With DFT (PBEsol), we obtain for Nb7Co6 mu phase (biaxially strained by -1% in the (0001) plane) a V/N of 13.7 Å³ per atom.
Calculations on GaAl2N3 in Cm, monoclinic with DFT (PBE) yield a CBM effective mass of 0.26 mₑ.
With LAK, we obtain for CaHF in F-43m, cubic a heat of formation of -2.50 eV atom⁻¹.
With DFT (PBE), we obtain for CdMgZn2Te4 in Pmm2, orthorhombic a maximum first-shell bond length around cadmium of 2.847 Å.
With PET-MAD-S 1.6 (machine-learned potential), we obtain for Pt2Cd3Sn in R3m, rhombohedral a V/N of 21.8 Å³ per atom.
Calculations on ordered Mo0.5W0.5 in P4/mmm, tetragonal with DFT (PBE) yield a theoretical bandgap energy of 0.00 eV.
Calculations on β-NiMn (biaxially strained by +1% in the (001) plane) with DFT (PBE) yield a N(E) within ~0.2 eV of EF of 0.727 states/eV per atom, a ⟨vF⟩ of 3.680 10⁵ m/s, a spin polarisation in the vicinity of the Fermi level of -56.25 %, a largest atomic spin magnetic moment of 3.556 Bohr magnetons, an E(ε) − E(0) of 0.753 meV atom⁻¹ and a half-trace of the in-plane stress tensor (compression negative) of 0.846 GPa.
Calculations on Nb4AlTe8 in F-43m, cubic (+3% biaxial strain parallel to (111), zero out-of-plane strain) with DFT (PBEsol) yield a mean NN distance of 2.702 Å, a shortest Te–X distance (X in the first shell) of 2.673 Å and a maximum first-shell bond length around tellurium of 3.044 Å.